First-principles data

At the LDA level, ordered In0.8Ga0.2P [I-4, #82] (uniaxially strained by -4.5% along [100], zero transverse strain) shows an energy relative to the unstrained cell of 18.13 meV/atom and a uniaxial stress, positive in tension of -5.554 GPa.